## one S atom on unsupported pristine single-layer graphene
r2SCAN+rVV10 results
remark: barely checked against measurements
binding energy E_b at the lowest-energy site (with respect to the isolated atom, positive for binding): 0.57 eV

## isolated Sr atom on free-standing monolayer 1H-MoS2 with one Re-for-Mo substitution
rev-vdW-DF2 on r2SCAN+rVV10 geometries results
remark: the same calculation in r2SCAN+rVV10 missed its lab check
E_b at the lowest-energy site, relative to the free atom (positive = bound): 1.59 eV
transition-state energy relative to the isolated atom, for passage through the sheet: 5.85 eV
energy of the lowest-energy site referenced to the adatom on the pristine sheet: -0.29 eV
energy of the penetration transition state referenced to the adatom on the pristine sheet: 7.15 eV

## hexagonal Ru [P6_3/mmc, no. 194], pair of fluorine atoms substituting for ruthenium in off-center positions, 96-site supercell, 2.34 Å apart, on lattice sites 2.65 Å apart, sharing no host neighbours, one F beside 2 Ru, one F beside 3 Ru
r2SCAN results
remark: this method missed its lab check on indium's pairs in Cu and Ag; may include binding to the vacancy beside F
binding energy E_b (positive values indicate an attractive interaction): 1.421 eV

## Mo [Im-3m], complex of an interstitial H atom and a substitutional P_Mo defect, 108-site supercell, pair separation 2.91 Å, 2 common host neighbors, H coordinated by 4 Mo
RPBE on rescaled r2SCAN geometries results
remark: not checked against measurements
binding energy E_b (positive values indicate an attractive interaction): 0.063 eV

## Ir [Fm-3m], H_i-N_i defect pair, 108-site supercell, H–N distance 4.12 Å, no shared host neighbors, H coordinated by 6 Ir and N by 4 Ir
RPBE on rescaled r2SCAN geometries results
remark: not checked against measurements
binding energy E_b (positive values indicate an attractive interaction): 0.016 eV

## NiAl [Pm-3m], Mn-C pair (Mn on Al's site and C off-centre on a vacant Ni site), CsCl type structure, 108-site supercell
RPBE on rescaled r2SCAN geometries results
remark: not checked against measurements; the lone C has another site of nearly the same energy; may include binding to the vacancy beside C
binding energy E_b in the most energetically favorable arrangement identified (positive values indicate attraction): 0.682 eV

## Re adatom on a free-standing 1H-MoSe2 monolayer with a V_Se2 column vacancy (top and bottom Se of the same column missing)
r2SCAN+rVV10 results
remark: this method missed its lab check
E_b at the lowest-energy site, relative to the free atom (positive = bound): 5.03 eV
transition-state energy relative to the isolated atom, for passage through the sheet: -3.68 eV
most favourable site energy per Re atom relative to bulk Re: 2.93 eV
energy of the penetration transition state referenced to bulk Re: 4.28 eV
energy of the lowest-energy site referenced to the adatom on the pristine sheet: -3.71 eV
energy of the penetration transition state referenced to the adatom on the pristine sheet: -2.36 eV

## one Re atom on a substrate-free 1T-PtS2 single layer with an isolated S vacancy in the upper atomic plane of S
rev-vdW-DF2 on r2SCAN+rVV10 geometries results
remark: the same calculation in r2SCAN+rVV10 missed its lab check; a lower state that displaces an atom of the sheet isn't counted; a site away from the opening is lower
E_b at the lowest-energy site, relative to the free atom (positive = bound): 4.70 eV

## Nb [Im-3m], Ta-O pair (Ta on Nb's site and interstitial O), 108-site supercell
r2SCAN results
remark: not checked against measurements
binding energy E_b in the most energetically favorable arrangement identified (positive values indicate attraction): 0.059 eV

## one Pb atom on a substrate-free 1T-HfS2 single layer with an isolated S vacancy in the upper atomic plane of S
rev-vdW-DF2 on r2SCAN+rVV10 geometries results
remark: the same calculation in r2SCAN+rVV10 missed its lab check
E_b at the lowest-energy site, relative to the free atom (positive = bound): 2.99 eV
transition-state energy relative to the isolated atom, for passage through the sheet: 1.44 eV
energy of the lowest-energy site referenced to the adatom on the pristine sheet: -0.82 eV
energy of the penetration transition state referenced to the adatom on the pristine sheet: 3.62 eV

## Rh [Fm-3m], interstitial O paired with Ru substituting for Rh, 108-site supercell, pair separation 4.20 Å, 1 common host neighbor, O coordinated by 4 Rh
r2SCAN results
remark: not checked against measurements
binding energy E_b (positive values indicate an attractive interaction): 0.037 eV

## one Cd atom on free-standing monolayer 1T-SnS2 with one S vacancy in the upper face
HSE06+rVV10 on r2SCAN+rVV10 geometries results
remark: the same calculation in r2SCAN+rVV10 missed its lab check; a lower state that displaces an atom of the sheet isn't counted
E_b at the lowest-energy site, relative to the free atom (positive = bound): 0.93 eV
energy of the lowest-energy site referenced to the adatom on the pristine sheet: -0.68 eV

## Sc adatom on freestanding h-BN (monolayer) with a four-atom pore, made by removing one N and its three neighbours, with all 6 rim atoms replaced by O
RPBE on r2SCAN+rVV10 geometries results
remark: the same calculation in r2SCAN+rVV10 missed its lab check
E_b at the lowest-energy site, relative to the free atom (positive = bound): 0.94 eV
transition-state energy relative to the isolated atom, for passage through the sheet: -0.57 eV
energy of the lowest-energy site referenced to the adatom on the pristine sheet: -1.01 eV
energy of the penetration transition state referenced to the adatom on the pristine sheet: -0.64 eV

## one Sc atom on a free-standing 1H-WSe2 sheet with an O impurity on one Se site of the upper surface
r2SCAN+rVV10 results
remark: this method missed its lab check
E_b at the lowest-energy site, relative to the free atom (positive = bound): 3.06 eV
transition-state energy relative to the isolated atom, for passage through the sheet: -0.08 eV
most favourable site energy per Sc atom relative to bulk Sc: 1.13 eV
energy of the penetration transition state referenced to bulk Sc: 4.11 eV
energy of the lowest-energy site referenced to the adatom on the pristine sheet: -1.48 eV
energy of the penetration transition state referenced to the adatom on the pristine sheet: 1.50 eV

## Co [Fm-3m], N_i-O_i defect pair, 108 atoms in the defect-free supercell
PBEsol on rescaled r2SCAN geometries results
remark: not checked against measurements
binding energy E_b in the most energetically favorable arrangement identified (positive values indicate attraction): -0.048 eV

## one Ga atom on free-standing monolayer 1H-WSe2 with O in place of one Se of the upper face
HSE06+rVV10 on r2SCAN+rVV10 geometries results
remark: the same calculation in r2SCAN+rVV10 missed its lab check
E_b at the lowest-energy site, relative to the free atom (positive = bound): 1.41 eV
transition-state energy relative to the isolated atom, for passage through the sheet: 2.38 eV
energy of the lowest-energy site referenced to the adatom on the pristine sheet: -0.48 eV
energy of the penetration transition state referenced to the adatom on the pristine sheet: 3.31 eV